First-principles data

| compound | space group | system | method | remark | result |
|---|---|---|---|---|---|
| a-SiO₂ (4.1 OH/nm²) | - | band of the antisymmetric Si-Cl stretch of Cl bonded to Si (mixed with the skeletal bend at Si bonded to three Cl and O; the lower in wavenumber of 2 such; one mode per cell) at the reacting site after the step O-H* + SiCl4 → O-SiCl3* + HCl, computational cell 1.5 nm² in area | r2SCAN+rVV10 | such values missed their lab check in r2SCAN+rVV10; one small patch, and a learned potential made the glass; the product may have lower forms | harmonic frequency ω 595 cm⁻¹; harmonic freq. (deuterated, H → D) 594 cm⁻¹ |
| (2×1) reconstruction of clean Si(001) | - | band of the rock of AsH2 bonded to Si (one mode per cell) at the reacting site after the step AsH3(g) → AsH2* + H* (at neighbouring atoms of two dimers in one row (bare Si and bare Ge)), computational cell 2.4 nm² in area | DFT (PBEsol) | the product may have lower forms | harmonic frequency ω 600 cm⁻¹ |
| 4H-silicon carbide | - | Ga replacing Si neighboring O at an interstitial site, 4H polytype, charge +1, Cs symmetry, local vibrational mode: the 3rd highest of 3, mainly a stretch of Si-O, in a phonon gap | DFT (r2SCAN) | its lab check passed, but had no case like this | harmonic frequency ω 704 cm⁻¹; harmonic vibrational frequency with ¹⁸O substituted for ¹⁶O at the defect O atom 693 cm⁻¹; harmonic frequency with one ²⁸Si atom 1.69 Å from the defect's O replaced by ³⁰Si 699 cm⁻¹ |
| (0001)-oriented β-Si₃N₄ with 6.0 NH₂ and 6.0 NH surface species per nm² | - | gain peak (mostly the N-H stretch of hydrogen-bonded NH2 bonded to Hf and Si) in the infrared difference spectrum (after less before, reacting groups only, field normal to the surface, 20 cm-1 line width) of the step N-HfCl3* + NH3 → N-HfCl2(NH2)* + HCl (earlier: HfCl4 binds at N-H and loses Cl as HCl), computational cell 1.5 nm² in area | r2SCAN+rVV10 | such values missed their lab check in r2SCAN+rVV10; the product may have lower forms | harmonic frequency ω 3194 cm⁻¹ |
| monoclinic HfO2 | P21/c | Ti on Hf's site next to interstitial N, charge +3, C1 symmetry, local vibrational mode: the 2nd highest of 2 | RPBE at r2SCAN's lattice | its lab check passed, but had no case like this; the structure may be metastable in r2SCAN; may lie within the host's longitudinal optical band | harmonic frequency calculated in the 96-atom host supercell 834 cm⁻¹ |
| hydroxylated (0001) surface of α-Al₂O₃ at a bridging OH coverage of 15.3 nm⁻² | - | band of the bend of OH bonded to two Al (the 3rd highest in wavenumber of 3 such; one mode per cell) at the reacting site after the step O-H* + MoF6 → O-MoF5* + HF, computational cell 1.4 nm² in area | DFT (PBEsol) | such values missed their lab check in r2SCAN+rVV10; the product may have lower forms | harmonic frequency ω 786 cm⁻¹ |